DFT results

crystal	space group	case	method	remark	result
Ce₂STe	P4/mmm	+0.5% biaxial strain in the (100) plane	GGA-PBEsol	doubtful	density of states within about 0.2 eV of the Fermi level 3.271 states/eV per atom; spin polarisation near the Fermi level 63.99 %
NaNbS₂	P6₃/mmc	-	GW (G₀W₀@PBE)	-	theoretical band gap 0.98 eV
CN₄Ti₃V₂	R3m	+5.4% shear strain between [0001] and [1-100]	GGA-PBEsol	-	mean distance to the nearest neighbour 2.019 Å; shortest distance from Ti to its first shell of neighbours 2.018 Å; longest distance from Ti to its first shell of neighbours 2.151 Å
GeSi₇	P-43m	-	SCAN	-	theoretical band gap 0.60 eV
GaIn₂Sb₃	P3m1	-	PBEsol+D3(BJ)	doubtful	density of states within about 0.2 eV of the Fermi level 0.024 states/eV per atom
ScB5P6	Amm2	-	PET-OMAD-S (machine-learned potential)	doubtful: it includes the strain energy of another functional's geometry	formation energy 0.18 eV/atom
Ag₃Au₂In₂Pd₃	Pm	Pm order with 67% unlike pairs	WC	-	density of states within about 0.2 eV of the Fermi level 0.321 states/eV per atom
AgLuO₁₂V₄	P-1	+0.5% biaxial strain in the (001) plane	GGA-PBEsol	-	energy relative to the unstrained cell 0.207 meV/atom; mean in-plane stress, positive in tension 0.449 GPa